When the etch step (*O)2Si(OH)2 + HF(g) → (*O)2SiF(OH) + H2O(g) (HF replacing OH, with a neighbouring group of the surface as the proton's relay) on α-quartz SiO₂(0001) with 9.7 geminal OH groups per nm² (lateral cell area of 1.44 nm²) is calculated with ωB97M-V//r2SCAN+rVV10 with a CCSD(T) cluster correction (remark: not checked against measurements), the pre-reaction adsorption energy, negative for a bound state is -0.44 eV, the net reaction energy including product desorption, relative to the separated reactants is -0.10 eV, the energy change from the separated reactants to the products as adsorbed, desorption not included is -0.45 eV and the product desorption energy is 0.35 eV.

We ran HSE06-D3(BJ)//r2SCAN+rVV10 with a ωB97M-V cluster correction on the etch step (*Si)Ge(OH)3 + H2O(g) → *SiH + Ge(OH)4(g) (H2O breaking the last Ge-Si back bond; once the site has reacted with 2 H2O) on dimerized Si₀.₅Ge₀.₅(100)-(2×1) with all dimer atoms singly capped by hydrogen (at the Ge atom initially coordinated to three O at 1.78, 1.79 and 1.80 Å and one Si at 2.39 Å, breaking the 2.39 Å bond, 1.22 nm² supercell) (remark: not checked against measurements; one random arrangement of the alloy) and found that its pre-reaction adsorption energy (negative = favorable) is -0.42 eV.

We ran rev-vdW-DF2//r2SCAN+rVV10 on the ligand transfer F* + SiCl3(CH3) → Cl* + SiFCl2(CH3), which hands Cl to a top Hf atom (originally bonded to 5 F and 3 O) on F-covered monoclinic HfO₂(1̄11), 18.3 F atoms/nm² (lateral cell area of 1.31 nm²) (remark: not checked against measurements; the starting site has a lower form; the surface is metastable, as it has a lower form) and found that its pre-reaction adsorption energy, negative for a bound state is -0.37 eV, its energy change from the separated reactants to the products as adsorbed, desorption not included is -0.03 eV and its ΔEr between separated reactants and separated products, surface in its lowest-lying structure found is -0.05 eV.

We ran rev-vdW-DF2//r2SCAN+rVV10 on the reaction SiH3CH3(g) → SiH2CH3* + H* (dissociative adsorption) at two neighbouring top atoms (bare Si and bare Si) on otherwise H-terminated Si(111) (1.15 nm² slab cell) (remark: not checked against measurements) and found that its adsorption energy prior to reaction, negative for binding is -0.51 eV and its energy of the product relative to the separated reactants is -2.54 eV.